Calculated properties

Q: What does PET-MAD-S 1.6+D3(BJ) (machine-learned potential) give for tetragonal CsBaTeF [P4/nmm, No. 129] (remark: without LO-TO splitting)?
A: The maximum zone-center phonon frequency (no LO-TO splitting) is 230 1/cm.

Q: What does DFT-HSE06 give for rhombohedral Pb₂IrBiO₆ [R3̄, No. 148] (remark: without LO-TO splitting)?
A: The maximum zone-center phonon frequency (no LO-TO splitting) is 639 1/cm.